Within DFT (LDA), intermetallic Fe2PtNi (space group #47) ((001)-plane biaxial strain: +1%) is found to have a density of states within about 0.2 eV of the Fermi level of 0.738 states/eV per atom, a mean Fermi velocity of 3.563 10⁵ m/s, a spin polarisation near the Fermi level of -29.31 % and a largest spin moment on one atom of 2.608 μB.